- amorphous Si$_{40}$O$_{40}$N$_{18}$C$_{10}$H$_{14}$ cell representing SiOCN with 11 at.% H, reaction Si-O + HF → Si-F + H-O of one molecule with one Si-O bond, initial state with the molecule beside one typical 1.62 Å bond, which joins the target Si (neighbors: 3 O, 1 N) to the leaving O (neighbors: 2 Si, bond angle 120°): r2SCAN+rVV10 (remark: the glass is a bond-switching model) Bader charge of the attacked Si 3.21 e, Bader charge of the leaving O -1.64 e, Bader charge of the molecule's F -0.79 e, Bader charge of the transferred H 0.76 e
- FSG (SiOF) with 7 at.% F (modeled as Si$_{36}$F$_8$O$_{68}$), reaction Si-F + H2O → Si-OH + HF of one molecule with one Si-F bond, at one 1.58 Å bond picked for a low transition state, with the attacked Si bonded to 1 F and 3 O, and the leaving F to 1 Si, with the molecule beside it, before it reacts: r2SCAN+rVV10 (remark: the glass is a bond-switching model) Bader charge of the attacked Si 3.28 e, Bader charge of the leaving F -0.86 e, Bader charge of the molecule's O -1.37 e, Bader charge of the transferred H 0.68 e
- non-crystalline Hf$_2$Si$_2$O$_5$N$_2$, reaction Si-O + HF → Si-F + H-O of one molecule with one Si-O bond, product structure for one 1.63 Å bond taken as typical, between an attacked Si with 1 O and 3 N nearest neighbours and a leaving O with 2 Si at 132° to the bond: r2SCAN+rVV10 (remark: a learned potential made the glass; the molecule splits at another bond first; the attacked bond doesn't fully break) Bader charge of the attacked Si 3.18 e, Bader charge of the leaving O -1.57 e, Bader charge of the molecule's F -0.88 e, Bader charge of the transferred H 0.68 e
- a-SiCN:H (39 at.% H, Si$_{36}$N$_{22}$C$_{28}$H$_{54}$), reaction Si-C + H2O → Si-OH + H-C of one molecule with one Si-C bond, transition-state geometry for breaking one typical 1.89 Å bond joining the target Si (neighbors: 3 N, 1 C) to the leaving C (neighbors: 2 H, 2 Si, angles to this bond 107°, 110° and 115°): r2SCAN+rVV10 (remark: the glass is a bond-switching model) Bader charge of the attacked Si 2.99 e, Bader charge of the leaving C -1.22 e, Bader charge of the molecule's O -1.35 e, Bader charge of the transferred H 0.42 e
- Si-rich hydrogenated amorphous silicon nitride (a-SiN:H, 13 at.% H, Si$_{52}$N$_{56}$H$_{16}$ supercell), reaction Si-N + NH3 → Si-NH2 + H-N of one molecule with one Si-N bond, at one 1.83 Å bond picked for a low product, with the attacked Si bonded to 3 N and 1 Si, and the leaving N to 3 Si at angles of 114° and 125° to the bond, at the transition state: r2SCAN+rVV10 (remark: the glass is a bond-switching model) Bader charge of the attacked Si 2.04 e, Bader charge of the leaving N -2.16 e, Bader charge of the molecule's N -1.58 e, Bader charge of the transferred H 0.47 e
- Si$_{30}$C$_{10}$O$_{55}$H$_{30}$ model of organosilicate glass (SiCOH) with a methyl-to-silicon ratio of 1:3, reaction Si-CH3 + H2 → Si-H + CH4 of one molecule with one Si-CH3 bond, product of attack on Si (linked to 3 O, 1 C) with C leaving (linked to 3 H, 1 Si, at 109°/111°/113° to the bond), for one representative linkage of 1.83 Å: r2SCAN+rVV10 (remark: the glass is a bond-switching model) Bader charge of the attacked Si 3.13 e, Bader charge of the molecule's attacking H -0.66 e
- low-k organosilicate glass (SiCOH) with a 2:3 CH3:Si ratio (Si$_{27}$C$_{18}$O$_{45}$H$_{54}$ supercell), reaction Si-O + HCl → Si-Cl + H-O of one molecule with one Si-O bond, product structure from scission of a representative 1.62 Å bond in a 145° Si–O–Si bridge, target Si originally bound to 4 O, departing O to 2 Si: r2SCAN+rVV10 (remark: the glass is a bond-switching model) Bader charge of the attacked Si 3.20 e, Bader charge of the leaving O -1.46 e, Bader charge of the molecule's Cl -0.76 e, Bader charge of the transferred H 0.64 e
- organosilicate glass (SiCOH) with CH3/Si = 1 (Si$_{22}$C$_{22}$O$_{33}$H$_{66}$ model), reaction Si-CH3 + H2 → Si-H + CH4 of one molecule with one Si-CH3 bond, before reaction, with the molecule adjacent to one 1.86 Å bond selected for low transition-state energy, the Si under attack bound to 2 O and 2 C, the leaving C to 3 H and 1 Si at 110°, 111° and 112° from the bond: r2SCAN+rVV10 (remark: the glass is a bond-switching model) Bader charge of the attacked Si 3.05 e, Bader charge of the leaving C -0.76 e, Bader charge of the molecule's attacking H 0.02 e, Bader charge of the transferred H -0.02 e